With r2SCAN, we obtain for β-SO3 a formation energy of -1.12 eV per atom. Experiment gives it a formation enthalpy of -454.51 kJ/mol (beta).
Calculations on BaThSb [I4/mmm] with r2SCAN+rVV10 yield a formation energy of -0.90 eV per atom.
Calculations on epsilon-MoO3 with r2SCAN+rVV10 yield a formation energy of -2.07 eV per atom. As measured, MoO3 (molybdite, Pnma) has a formation enthalpy of -745.2 kJ/mol (298 K).
With r2SCAN+rVV10, we obtain for BaLa2C6 [I4/mmm, No. 139] a formation energy of -0.19 eV per atom.
With r2SCAN, we obtain for RbPd2P2 [Cmmm] a formation energy of -0.49 eV per atom.
With r2SCAN, we obtain for LaIrCu4 [Cmmm, No. 65] a formation energy of -0.30 eV per atom.
Calculations on MgIn2Se4 [I-4, No. 82] with r2SCAN yield a formation energy of -0.93 eV per atom.
Calculations on AcRh6GaGe3 [I4mm] with r2SCAN yield a formation energy of -0.61 eV per atom.